Calculations on L12 Pt3Mn (Pm-3m, cubic) with PBEsol yield a density of electronic states g(E) within roughly 0.2 eV on either side of the Fermi level of 0.816 states/eV per atom, an electron spin polarization in an energy window around EF of 29.72 % and a largest single-site spin moment (m_max) of 3.698 μB. Experimentally, it has an ordered moment of 3.64 μB (Cu3Au type, for Mn). With PBE+D3(BJ), we obtain for the hafnium telluride HfTe2 (P-3m1, trigonal) a density of electronic states g(E) within roughly 0.2 eV on either side of the Fermi level of 0.297 states/eV per atom, an average Fermi velocity of 5.127 10⁵ m/s, an in-plane Drude plasma frequency of 3.200 eV, a direction-averaged resistivity scaling figure of merit (ρ0λ) of 34.42 10⁻¹⁶ Ω m², a resistivity–mean free path product in the basal plane of 26.51 10⁻¹⁶ Ω m² and an out-of-plane (c-axis) ρλ product of 85.20 10⁻¹⁶ Ω m². Calculations on the thorium indium telluride ThInTe (P4/nmm, tetragonal) with r2SCAN yield a density of electronic states g(E) within roughly 0.2 eV on either side of the Fermi level of 0.546 states/eV per atom, a Hill shear modulus of 35.98 GPa, an E_Hill of 92.28 GPa, a single-crystal elastic constant C11 of 110.5 GPa, a single-crystal elastic constant C12 of 72.43 GPa and a single-crystal elastic constant C13 of 47.70 GPa. With BLYP, we obtain for the strontium hafnium nickel antimonide SrHfNi2Sb2 (R3m, rhombohedral) a density of electronic states g(E) within roughly 0.2 eV on either side of the Fermi level of 0.247 states/eV per atom. With vdW-DF-C09, we obtain for Co2Ag2In3Al3 (Pm) (remark: doubtful) a density of electronic states g(E) within roughly 0.2 eV on either side of the Fermi level of 0.335 states/eV per atom. Calculations on the Mn-Zn compound MnZn (Pm-3m, cubic) with PBE yield a density of electronic states g(E) within roughly 0.2 eV on either side of the Fermi level of 0.493 states/eV per atom, an average Fermi velocity of 3.128 10⁵ m/s, an electron spin polarization in an energy window around EF of -55.45 % and a largest single-site spin moment (m_max) of 2.793 μB. Experimentally, Mn0.50Zn0.50 (alloy, β1, CsCl type, Pm-3m) has an ordered moment of 3.4 μB (for Mn, canted, total Mn moment, neutron diffraction). With rev-vdW-DF2, we obtain for ScBN2 (P-6m2, hexagonal) a density of electronic states g(E) within roughly 0.2 eV on either side of the Fermi level of 0.452 states/eV per atom and an average Fermi velocity of 1.785 10⁵ m/s. With PBEsol, we obtain for a free-standing 2D crystal of tantalum tungsten telluride TaWTe4 a density of electronic states g(E) within roughly 0.2 eV on either side of the Fermi level of 0.698 states/eV per atom.